Si: silicon with 2 N, 1 Si and 1 H added, in charge state +1, structure b602ec
functional: DFT (r2SCAN)
energy from the start: -2.36 eV